First-principles data

[r²SCAN] V₈Y₇PrO₃₂(100) surface (#82): surface energy = 1.36 J/m2
[r²SCAN] AgCdGaTe3 (C2221), (011) surface: surface energy = 0.28 J/m2
[GGA-PBEsol] GaNiHf₄(201) surface (#124), no spin: surface energy = 2.14 J/m2
[r2SCAN+rVV10] ErKTe₂(0001) surface (#166): surface energy = 0.53 J/m2